{"formula": "Ba4 O1 P2", "sg": "Cmce", "xc": "HSE", "calculated smallest direct gap [eV]": 1.59, "calculated energy gap including spin-orbit interaction [eV]": 1.59}
{"formula": "P2 Te4 Zr5", "sg": "R3̄m", "xc": "r2SCAN+rVV10", "volumetric mass density [g/cc]": 6.60, "energy relative to the most stable decomposition products [meV/atom]": 26, "cohesive energy [eV per atom]": 5.55, "electronic DOS g(EF) [per eV per atom]": 0.27}
{"formula": "Ga2 Mg1 S4(0 0 1) surface", "sg": "Imma", "xc": "r²SCAN", "surface energy per unit area [J/m²]": 0.24}
{"formula": "Cu3O(BO3)F", "sg": "P21/c", "xc": "r²SCAN", "net magnetization [μ_B/atom]": 0.00}
{"formula": "Co1 Dy1 Mg1", "sg": "Cmcm", "xc": "r²SCAN", "remark": "4f moments left out", "net magnetization [μ_B/atom]": 0.00}
{"formula": "La4Ti3O12", "sg": "R-3", "xc": "r²SCAN", "volumetric mass density [g/cc]": 6.32, "energy relative to the most stable decomposition products [meV/atom]": 9, "cohesive energy [eV per atom]": 7.01}
{"formula": "Zn3Al2Se6", "sg": "R3", "xc": "r2SCAN+rVV10", "volumetric mass density [g/cc]": 4.65, "energy relative to the most stable decomposition products [meV/atom]": 22, "cohesive energy [eV per atom]": 3.51}
{"formula": "As1 In3 S2", "sg": "Immm", "xc": "r²SCAN", "minimum site-exchange energy of two unlike atoms [eV]": 1.84}